DFT results

NiCu (P$\bar{6}$m2) by DFT (r2SCAN) => V/N 10.9 Å³ per atom
Mg$_3$InGaO$_6$ (R3m) by MACE-MPA-0 (machine-learned potential) => V/N 12.2 Å³ per atom